Simulation summary

DFT (r2SCAN) predicts that Ta2OsB2 (space group P4/mbm) has a cell volume per atom of 11.9 Å^3/atom. r²SCAN+rVV10 gives OsRhSb$_5$Se (space group P1) a ΔH$_f$ of -0.28 eV per atom. hybrid DFT (HSE06) predicts that K$_3$SnSb$_3$ (space group Cm) has a calculated E$_{gap}$ of 0.19 eV. DFT-PBE gives TaPt$_3$ (space group Pmmn) a magnetic moment per atom of 0.00 μB/atom. DFT (r2SCAN) gives Li$_4$IrO$_4$ (space group Cm) a cell volume per atom of 9.9 Å^3/atom. r²SCAN+U gives FePdCl6 (space group C2) a maximum local magnetic moment of 4.03 μ_B, a spontaneous magnetization of 0.00 T and a magnetic energy difference ΔE = E$_{other}$ − E$_{FM}$ (lowest-energy other order) of -4 meV per magnetic atom. hybrid DFT (HSE06) predicts that LuOF (lutetium oxide fluoride) (space group I4$_1$md) has a calculated direct band gap of 5.83 eV. DFT (r2SCAN) gives IrPt2B2 (space group P63/mmc) a ΔH$_f$ of -0.22 eV per atom.